{"compound": "bare β-Si3N4(0001)", "system": "surface N atom (bonded to 2 Si, and to Si of the adsorbate; 0.2 Å below the adsorbate-free surface's top heavy atom; one of 2 alike) beside reacted trisilylamine (split into H6NSi3 (on N and Si) and 3 × H (on Si)), coverage 0.67 per nm²", "method": "r²SCAN on r²SCAN+rVV10 geometries", "remark": "the surface is metastable, as it has a lower form; other products may be lower", "Bader atomic charge q(N) in the electronic ground state [e]": -2.27, "Bader atomic charge q(N) in the core-hole final state, hole charge counted [e]": -1.72, "range of initial-state N 1s core-level shifts among like atoms (max − min) [eV]": 0.09}
{"compound": "clean monoclinic ZrO2(-111) slab", "system": "N atom (bonded to 2 C and Si) of intact adsorbed SiH(NMe2)3, surface coverage 0.75 nm⁻²", "method": "r²SCAN on r²SCAN+rVV10 geometries", "Bader atomic charge q(N) in the electronic ground state [e]": -1.54, "Bader atomic charge q(N) in the core-hole final state, hole charge counted [e]": -1.33, "Bader electrons gained by the adsorbate upon core-hole creation (overestimates the charge transfer)": 0.16}
{"compound": "NH-terminated TiN(111) (1 ML of NH on the sites of the next N layer)", "system": "surface N atom (bonded to H and 3 Ti, and to In of the adsorbate; 0.1 Å above the adsorbate-free surface's top heavy atom) beside the adsorbed product of the step N-H* + InMe3 → N-InMe2* + CH4, surface coverage 1.08 nm⁻²", "method": "r²SCAN on r²SCAN+rVV10 geometries", "remark": "an idealized termination; the product may have lower forms", "Bader atomic charge q(N) in the electronic ground state [e]": -1.55, "Bader atomic charge q(N) in the core-hole final state, hole charge counted [e]": -1.36}
{"compound": "monoclinic HfO2", "system": "defect pair of N on the O site and a Cu interstitial, charge +2, on the O site with 3 Hf at 2.04 to 2.14 Å, atom: N with 1 Cu at 1.84 Å and 3 Hf at 2.15 to 2.20 Å, part of the defect", "method": "r2SCAN", "ground-state q_Bader(N) [e]": -1.34}
{"compound": "uncovered (0001) face of cobalt", "system": "N atom (bonded to 2 N, and to Co of the surface) of intact adsorbed benzotriazole, surface coverage 1.19 nm⁻²", "method": "r²SCAN on r²SCAN+rVV10 geometries", "Bader atomic charge q(N) in the electronic ground state [e]": -0.19, "Bader atomic charge q(N) in the core-hole final state, hole charge counted [e]": -0.46, "ground-state local spin moment of N [μ_B]": -0.11, "local spin moment of N in the presence of the core hole [μ_B]": 0.04, "Bader electrons gained by the adsorbate upon core-hole creation (overestimates the charge transfer)": 0.96}
{"compound": "GaN", "system": "Ta interstitial, charge state +3", "method": "r2SCAN", "remark": "metastable, as the same atoms form a lower defect", "atoms-in-molecules (AIM) charge of one nitrogen atom 3.0 Å from the defect's center [e]": -1.59, "atoms-in-molecules (AIM) charge of one nitrogen atom 3.1 Å from the defect's center [e]": -1.61, "atoms-in-molecules (AIM) charge of one gallium atom 3.7 Å from the defect's center [e]": 1.57, "atoms-in-molecules (AIM) charge of one nitrogen atom 3.7 Å from the defect's center [e]": -1.65, "atoms-in-molecules (AIM) charge of one gallium atom 4.2 Å from the defect's center [e]": 1.61}
{"compound": "Si-terminated bare CoSi2(111) surface (outermost trilayer Si-Co-Si)", "system": "N atom (bonded to 2 C and Al) of intact adsorbed Al(NMe2)3, surface coverage 0.91 nm⁻²", "method": "r²SCAN on r²SCAN+rVV10 geometries", "remark": "the hole is probably overscreened in this small cell", "Bader atomic charge q(N) in the core-hole final state, hole charge counted [e]": -1.28, "Bader electrons gained by the adsorbate upon core-hole creation (overestimates the charge transfer)": 0.47}
{"compound": "hydroxylated α-Al2O3(0001), with 15.3 bridging OH per nm²", "system": "N atom (bonded to 3 C and Al) of intact adsorbed AlH3(NMe3), coverage 0.73 per nm²", "method": "r²SCAN on r²SCAN+rVV10 geometries", "Bader atomic charge q(N) in the electronic ground state [e]": -1.23, "Bader atomic charge q(N) in the core-hole final state, hole charge counted [e]": -1.20, "Bader electrons gained by the adsorbate upon core-hole creation (overestimates the charge transfer)": 0.09}
{"compound": "AlN", "system": "defect pair of Y on the Al site and a N interstitial, charge state -1", "method": "r2SCAN", "atoms-in-molecules (AIM) charge of one nitrogen atom 3.0 Å from the defect's center [e]": -2.30, "mean QTAIM charge q(N) of 2 atoms 3.1 Å from the centre of the defect [e]": -2.39, "atoms-in-molecules (AIM) charge of one nitrogen atom 3.5 Å from the defect's center [e]": -2.39, "atoms-in-molecules (AIM) charge of one aluminum atom 3.5 Å from the defect's center [e]": 2.40, "atoms-in-molecules (AIM) charge of one aluminum atom 3.8 Å from the defect's center [e]": 2.39, "mean QTAIM charge q(N) of 3 atoms 3.9 Å from the centre of the defect [e]": -2.40}
{"compound": "excess nitrogen atom in a-TiN", "system": "in one cell, at the highest saddle of the easiest endless path, with nearby atoms N 1.40, Ti 2.01, Ti 2.04, Ti 2.54 Å away", "method": "r2SCAN", "remark": "a learned potential made the glass", "Bader atomic charge q(N) [e]": -1.00, "approx. partial volume V_N [Å^3]": 6.2, "largest single-atom displacement in the host matrix (species: N) [angstrom]": 0.75}
{"compound": "bare W(110)", "system": "N atom (bonded to 2 C and Hf; one of 2 alike) of intact adsorbed HfCp(NMe2)3, coverage 0.88 per nm²", "method": "r²SCAN on r²SCAN+rVV10 geometries", "remark": "partly dissociated, with a bond stretched by over 18%", "Bader atomic charge q(N) in the electronic ground state [e]": -1.28, "Bader atomic charge q(N) in the core-hole final state, hole charge counted [e]": -1.19, "Bader electrons gained by the adsorbate upon core-hole creation (overestimates the charge transfer)": 0.70, "range of initial-state N 1s core-level shifts among like atoms (max − min) [eV]": 0.06}
{"compound": "4H-SiC", "system": "defect pair of Ge on the Si site and N on the C site, 4H polytype, charge +1, on the Si site with 4 C at 1.89 to 1.90 Å and the C site with 4 Si at 1.88 to 1.90 Å, atom: N with 3 Si at 1.88 to 1.89 Å and 1 Ge at 2.03 Å, part of the defect", "method": "r2SCAN", "ground-state q_Bader(N) [e]": -2.15}
{"compound": "bare Ge(100), with buckled dimers (p(2×2))", "system": "N atom (bonded to 2 C and Hf, and to Ge of the surface; one of 2 alike) of intact adsorbed Hf(NMe2)4, coverage 0.78 per nm²", "method": "r²SCAN on r²SCAN+rVV10 geometries", "Bader atomic charge q(N) in the electronic ground state [e]": -1.28, "Bader atomic charge q(N) in the core-hole final state, hole charge counted [e]": -1.23, "Bader electrons gained by the adsorbate upon core-hole creation (overestimates the charge transfer)": 0.32}